Formula & Space group & Theory & Result & experiment \\
\hline
ekanite (Ca$_2$ThSi$_8$O$_{20}$) & - & DFT-r2SCAN & powder SHG coefficient 0.00 pm/V; maximum second-order NLO coefficient d for co-polarized fundamental and SH waves 0.00 pm/V & - \\
anatase-type tantalum oxynitride & - & DFT-r2SCAN & powder SHG coefficient 26.2 pm/V; maximum second-order NLO coefficient d for co-polarized fundamental and SH waves 29.8 pm/V; nonlinear optical Miller delta δ$_M$ 0.142 pm/V & - \\
SrAu$_2$SiSe$_4$ & I222 & DFT-r2SCAN & powder SHG coefficient 8.47 pm/V; maximum second-order NLO coefficient d for co-polarized fundamental and SH waves 11.6 pm/V; nonlinear optical Miller delta δ$_M$ 0.041 pm/V & - \\
LaWN3 & R3c & DFT-r2SCAN & powder SHG coefficient 61.5 pm/V; maximum second-order NLO coefficient d for co-polarized fundamental and SH waves 79.3 pm/V; nonlinear optical Miller delta δ$_M$ 0.053 pm/V & - \\
MoTeS & R3m & DFT-r2SCAN & powder SHG coefficient 39.2 pm/V; maximum second-order NLO coefficient d for co-polarized fundamental and SH waves 93.5 pm/V; nonlinear optical Miller delta δ$_M$ 0.015 pm/V & - \\
lithium calcium phosphate & P31c & DFT-r2SCAN & powder SHG coefficient 0.45 pm/V; maximum second-order NLO coefficient d for co-polarized fundamental and SH waves 0.66 pm/V; nonlinear optical Miller delta δ$_M$ 0.098 pm/V & - \\
Ca2VO3(AsO4) & Cm & DFT-r2SCAN & powder SHG coefficient 3.55 pm/V; maximum second-order NLO coefficient d for co-polarized fundamental and SH waves 8.51 pm/V; nonlinear optical Miller delta δ$_M$ 0.352 pm/V & - \\
Cu$_2$WTe$_4$ & I$\bar{4}$2m & DFT-r2SCAN & powder SHG coefficient 113 pm/V; maximum second-order NLO coefficient d for co-polarized fundamental and SH waves 154 pm/V; nonlinear optical Miller delta δ$_M$ 0.129 pm/V & - \\
MgZn3Te4 & I-42m & DFT-r2SCAN & powder SHG coefficient 31.9 pm/V; maximum second-order NLO coefficient d for co-polarized fundamental and SH waves 43.6 pm/V; nonlinear optical Miller delta δ$_M$ 0.148 pm/V & - \\
C$_{12}$H$_{18}$BaN$_8$O$_{10}$ & C2 & DFT-r2SCAN & powder SHG coefficient 0.38 pm/V; maximum second-order NLO coefficient d for co-polarized fundamental and SH waves 0.60 pm/V; nonlinear optical Miller delta δ$_M$ 0.086 pm/V & - \\
CaLaAgF$_6$ & P3 & DFT-r2SCAN & powder SHG coefficient 0.44 pm/V; maximum second-order NLO coefficient d for co-polarized fundamental and SH waves 0.62 pm/V; nonlinear optical Miller delta δ$_M$ 0.090 pm/V & - \\
Mg$_2$ZnSe$_2$S & Cmc2$_1$ & DFT-r2SCAN & powder SHG coefficient 2.37 pm/V; maximum second-order NLO coefficient d for co-polarized fundamental and SH waves 4.31 pm/V; nonlinear optical Miller delta δ$_M$ 0.050 pm/V & - \\
CaY$_2$ZrO$_6$ & R3 & DFT-r2SCAN & powder SHG coefficient 0.75 pm/V; maximum second-order NLO coefficient d for co-polarized fundamental and SH waves 1.11 pm/V; nonlinear optical Miller delta δ$_M$ 0.032 pm/V & - \\
cubic cadmium selenide & F$\bar{4}$3m & DFT-r2SCAN & powder SHG coefficient 29.5 pm/V; maximum second-order NLO coefficient d for co-polarized fundamental and SH waves 40.3 pm/V; index of refraction (n) 2.556; nonlinear optical Miller delta δ$_M$ 0.174 pm/V & CdSe (P63mc): refractive index = 2.5 (single crystal, at 10000 nm) \\
Ca$_5$TiN$_4$F$_2$ & Amm2 & DFT-r2SCAN & powder SHG coefficient 9.26 pm/V; maximum second-order NLO coefficient d for co-polarized fundamental and SH waves 13.2 pm/V; nonlinear optical Miller delta δ$_M$ 0.206 pm/V & - \\
Na2PtS2 & Cmc21 & DFT-r2SCAN & powder SHG coefficient 14.5 pm/V; maximum second-order NLO coefficient d for co-polarized fundamental and SH waves 25.6 pm/V; nonlinear optical Miller delta δ$_M$ 0.141 pm/V & - \\